| Compound | Case | Functional | Remark | Minimum Hirshfeld spin population of an individual coordinated CO | Highest Hirshfeld spin density on any one CO ligand |
|---|---|---|---|---|---|
| gaseous Mo(vtms)(CO)4⁺ | doublet, cation of: tetracarbonyl(vinyltrimethylsilane)molybdenum | ωB97X-D3(BJ) | a structure keeps a stray imaginary mode | 0.01 | 0.11 |